[r²SCAN] V4MnRh5 (P4/mmm, No. 123): magnetization M = 0.0 Bohr magnetons per atom
[r²SCAN] ZrFeRhSi2 (I-4m2, No. 119): Zr 4d electron count per atom (filled states) = 3.0, centroid of the occupied Zr 4d PDOS (E_F = 0) = -2.54 eV, Fe 3d electron count per atom (filled states) = 6.9, centroid of the occupied Fe 3d PDOS (E_F = 0) = -2.21 eV, Rh 4d electron count per atom (filled states) = 8.4, centroid of the occupied Rh 4d PDOS (E_F = 0) = -3.59 eV
[r²SCAN] Ba2PtAuAl4 (Amm2, No. 38): spectral extent of optical hyperbolicity = 0.00 eV, average interband contribution to Im(ε) in the 800–2500 nm range = 28
[r²SCAN] Ta2RhSi2 (C2/m): electronic density of states N(E_F) with SO coupling = 0.31 per eV per atom, spin-orbit-corrected cohesive energy E_coh = 6.59 eV/atom
[r²SCAN] Ca2AuSn3 (Fmmm, No. 69): volume = 28 Å³/atom
[r²SCAN+U] NiPdV2O8 (P-3m1, No. 164): average electron effective mass = 6.10 m0
[r²SCAN] Mg2PdGa3 (P6_3/mmc, No. 194): shear modulus G = 37.1 GPa, tensile modulus = 97.8 GPa, Poisson's ratio ν = 0.32, ρ = 6.00 g/cm³, bulk modulus B = 88.4 GPa, universal anisotropy index A^U = 0.26
[r²SCAN+U shifted to the HSE06 gap] Ba4Mn3O7(BO3) (Amm2, No. 38): theoretical optical absorption onset relative to E_g = 0.42 eV, optical absorption edge at 10 μm⁻¹ (direct transitions only) = 3.60 eV, direct absorption coefficient at 589 nm = 0.00 per μm, ideal PCE at 0.5 μm absorber thickness (direct transitions only) = 7.5 %
[r²SCAN+rVV10] Ba4SbAsO (Cmcm): Ba 5p electron count per atom (filled states) = 5.9, band center ε_5p − E_VBM of occupied Ba states = -13.26 eV, Sb 5s electron count per atom (filled states) = 1.8, band center ε_5s − E_VBM of occupied Sb states = -7.74 eV, Sb 5p electron count per atom (filled states) = 4.9, band center ε_5p − E_VBM of occupied Sb states = -0.94 eV
[r²SCAN+rVV10] K6Te2Se (Immm, No. 71): effective mass of holes in the a direction = 7.7 m0, m*_h,∥c = 25 m0, hole eff. mass (b direction) = 37 m0
[r²SCAN+rVV10] La8PtAs3Te4 (R-3m, No. 166): La 5d electron count per atom (filled states) = 2.0, La 4f electron count per atom (filled states) = 0.2, centroid of the occupied La 4f PDOS (E_F = 0) = -2.34 eV, Pt 5d electron count per atom (filled states) = 8.9, centroid of the occupied Pt 5d PDOS (E_F = 0) = -3.61 eV, As 4s electron count per atom (filled states) = 1.5
[r²SCAN] SrYNi2P2 (P6_3/mmc, No. 194): ε_1 at 633 nm = 0.67, ε″(633 nm) = 13